DFT results

Q: What does r2SCAN+rVV10 give for a wurtzite Al0.67Sc0.33N(0001) film sandwiched between two Mo(110) electrodes under short-circuit boundary conditions (8 cation planes thick, ordered alloy with zigzag chains of the rarer cation, bcc Mo strained to fit the film, single domain, with Si in place of all the outermost cations at its top interface, polarized away from the top interface) (remark: not checked against measurements; an interface reacted)?
A: The film-center-to-bulk ratio of out-of-plane polarization is 102 %.

Q: What does r2SCAN+rVV10 give for a shorted capacitor of polar (Pca21) Hf0.5Zr0.5O2 (001) between W(110) electrodes (8 cation planes thick, ordered alloy, bcc W strained to fit the film, abrupt single-domain model, polarization counted from cubic fluorite, with Hf in place of all the outermost cations at its top interface, polarized toward the top interface) (remark: not checked against measurements)?
A: The film-center-to-bulk ratio of out-of-plane polarization is 107 %.

Task: estimate the r2SCAN+rVV10 result for a short-circuited Ru(0001)/HfO2(111)/Ru(0001) capacitor with a polar Pca2_1 film (10 cation layers thick, hcp Ru strained to match the film, abrupt interfaces, single domain, polarization relative to cubic fluorite) (remark: not checked against measurements).
Answer: film-center-to-bulk ratio of out-of-plane polarization 105 %

Task: estimate the r2SCAN+rVV10 result for a w-GaN(0001) capacitor with IrO2-terminated SrIrO3(001) electrodes under short-circuit boundary conditions (d = 8 cation planes, cubic perovskite SrIrO3 strained onto the film lattice, single-domain state) (remark: not checked against measurements; an electrode reconstructed; an interface reacted).
Answer: film-center-to-bulk ratio of out-of-plane polarization 100 %

Q: What does r2SCAN+rVV10 give for a short-circuited Mo(110)/Hf0.5Zr0.5O2(001)/Mo(110) capacitor with a polar Pca2_1 film (8 cation planes thick, ordered alloy, bcc Mo strained to fit the film, abrupt single-domain model, polarization relative to cubic fluorite, Pt replacing the metal in the top electrode's first plane, P pointing away from the top interface) (remark: not checked against measurements; an electrode reconstructed)?
A: The film-center-to-bulk ratio of out-of-plane polarization is 86 %.

Task: estimate the r2SCAN+rVV10 result for a short-circuited RuAl/KNbO3/RuAl (001) heterostructure with Ru-terminated RuAl and with KNbO3 in the tetragonal P4mm phase (16 cation planes, lower termination NbO2, upper termination KO, CsCl-structured RuAl electrodes epitaxially strained to the film, no intermixing, single domain, P toward the lower interface) (remark: not checked against measurements; the electrode is strained by up to 5.8%; carriers spilled into the film in r2SCAN+rVV10, so barriers and fields reflect a pinned band edge, not the interface).
Answer: film-center-to-bulk ratio of out-of-plane polarization 85 %

Q: What does r2SCAN+rVV10 give for a shorted capacitor of polar (Pca21) Hf0.5Zr0.5O2 (111) between Pt(111) electrodes (6 cation planes thick, ordered alloy, fcc Pt strained to fit the film, abrupt single-domain model, polarization counted from cubic fluorite, with Al in place of all the outermost cations and 1/2 O removed for each outermost cation at its top interface, polarized toward the top interface) (remark: not checked against measurements; an electrode reconstructed)?
A: The film-center-to-bulk ratio of out-of-plane polarization is 110 %.

Task: estimate the r2SCAN+rVV10 result for a short-circuited bottom SrRuO3(001) (SrO-terminated) / tetragonal P4mm PbTiO3(001) / top Au(001) capacitor (N = 17 cation planes, TiO2 termination, cubic-perovskite SrRuO3 and fcc Au strained into registry with the film, abrupt monodomain model, down-polarized) (remark: not checked against measurements; the top electrode is strained by up to 5.7%; carriers spilled into the film in r2SCAN+rVV10, so barriers and fields reflect a pinned band edge, not the interface).
Answer: film-center-to-bulk ratio of out-of-plane polarization 69 %

Q: What does r2SCAN+rVV10 give for a short-circuited W(110)/ZrO2(001)/W(110) capacitor with a polar Pca2_1 film (8 cation planes thick, bcc W strained to fit the film, abrupt single-domain model, polarization counted from cubic fluorite, with 1/2 F added for each outermost cation at its top interface, polarized away from the top interface) (remark: not checked against measurements)?
A: The film-center-to-bulk ratio of out-of-plane polarization is 111 %.

Q: What does r2SCAN+rVV10 give for a Pca2_1 Hf0.5Zr0.5O2(001) ferroelectric capacitor with Si-terminated CoSi2(001) electrodes under short-circuit boundary conditions (8 cation planes thick, ordered alloy, fluorite-type CoSi2 strained to fit the film, abrupt single-domain model, polarization counted from cubic fluorite, with 1/2 F added for each outermost cation at its top interface, polarized toward the top interface) (remark: not checked against measurements; the electrode is strained by up to 5.1%)?
A: The film-center-to-bulk ratio of out-of-plane polarization is 100 %.

Q: What does r2SCAN+rVV10 give for wurtzite ZnO(0001) sandwiched between short-circuited Ti(0001) electrodes (8 cation layers, hexagonal close-packed Ti strained to fit the film, single ferroelectric domain) (remark: not checked against measurements; an electrode reconstructed; an interface reacted; carriers spilled into the film in r2SCAN+rVV10, so barriers and fields reflect a pinned band edge, not the interface)?
A: The film-center-to-bulk ratio of out-of-plane polarization is 102 %.

Task: estimate the r2SCAN+rVV10 result for a shorted capacitor of polar (Pca21) Hf0.5Zr0.5O2 (001) between Ti-ended TiN(111) electrodes (8 cation planes thick, ordered alloy, rock-salt TiN strained to fit the film, single domain, polarization counted from cubic fluorite, with Si in place of all the outermost cations at its top interface, polarized away from the top interface) (remark: not checked against measurements; an interface reacted; the film became distorted at an interface).
Answer: film-center-to-bulk ratio of out-of-plane polarization 79 %

Task: estimate the r2SCAN+rVV10 result for a wurtzite-type ZnO(0001) layer contacted on both sides by grounded WSi2(110) electrodes (thickness of 8 cation monolayers, tetragonal WSi2 clamped to the film in plane, abrupt single-domain approximation) (remark: not checked against measurements; the electrode is strained by up to 5.8%; carriers spilled into the film in r2SCAN+rVV10, so barriers and fields reflect a pinned band edge, not the interface).
Answer: film-center-to-bulk ratio of out-of-plane polarization 104 %